Formula, Space group, Case, Method, Remark, Result
Mg6STeSe4, No. 12, -, r²SCAN, -, formation enthalpy -1.39 eV atom⁻¹
InTi5, -, "(010)-oriented slab, approximately 12 Å thick, with Zr on the outermost Ti sites", GGA-PBEsol, -, mean nearest-neighbour distance 2.863 angstrom; distance between the outermost atomic planes 10.67 angstrom; distance from a substituent to the closest unsubstituted atom of the slab 2.969 angstrom
BiSb3Se4Te2, No. 8, -, TASK, -, calculated widest band gap in the vicinity of the Fermi level 0.786 eV; calculated energy gap between occupied and unoccupied states 0.786 eV
Mg5Zn3, P63/mcm, "Sn substituting for Zn, 1 in 12", HSE06, -, substitution energy -0.02 eV
ordered Mg0.6Zn0.4, No. 12, "Al-for-Zn substitution, 1 in every 12 substituted", r²SCAN, -, substitution energy 0.32 eV
NbTlOF4, No. 5, "Zr-for-Nb substitution, 1 in every 4 substituted", r²SCAN, doubtful: it includes the strain energy of another functional's geometry, substitution energy 0.68 eV
Na3NbS2Se2, Fmm2, "Sb substituting for Se, 1 in 8", r²SCAN, doubtful: it includes the strain energy of another functional's geometry, substitution energy 2.96 eV
InGaNSb, Pmn21, "(100) surface, 5.7 Å film", HISS, doubtful: this k-mesh is coarse for a metal, electron affinity χ 4.07 eV
NiCoSi4, No. 59, -, r²SCAN, -, formation enthalpy -0.43 eV atom⁻¹
Si8C7Ge, No. 25, "neutral C vacancy (site 5 of 5), supercell size: 64 atoms", OFR2, -, density of states N(E) averaged over approximately EF ± 0.4 eV 0.090 states/eV per atom
TlPdYb, No. 157, "In-for-Tl substitution, 1 in every 9 substituted", LDA, -, density of states N(E) averaged over approximately EF ± 0.4 eV 0.439 states/eV per atom
In6AlPAs6, Imm2, "Si substituting for As (site 3 of 3), 1 in 12", r2SCAN+D4, -, substitution energy 1.80 eV
Ti3Te, No. 223, "neutral interstitial B, supercell size: 32 atoms", LDA, -, density of states N(E) averaged over approximately EF ± 0.4 eV 1.238 states/eV per atom
Hg2TeBr3, No. 14, "neutral Te antisite on the Hg site (4-fold site), 24-atom cell, μi = μi(pure element)", optB88-vdW, -, formation energy E_f 1.19 eV
Ag4In, R-3m, "(10-11) surface, 10.3 Å film", GGA-PBEsol, -, calculated Eg 0.00 eV
ordered In0.8Ga0.2Te0.6Se0.4, No. 166, -, r²SCAN, -, volume per atom 27.2 Å3/atom